Calculated properties

## Rh<sub>8</sub>MoTa (space group Cmmm)
AM05 results
remark: doubtful: it includes the strain energy of another functional's geometry
ΔH<sub>mix</sub> relative to MoRh<sub>4</sub> (I4/mmm) and TaRh<sub>4</sub> (I4/mmm): -10.93 meV atom⁻¹